Simulation summary

hexagonal In2GaAlO6 (P-6m2); GGA-PBEsol (remark: without LO-TO splitting); highest optical phonon frequency at Γ 718 1/cm
hexagonal InGaSeTe (P-6m2); PET-OMat-S+D3(BJ) (machine-learned potential) (remark: without LO-TO splitting); highest optical phonon frequency at Γ 279 1/cm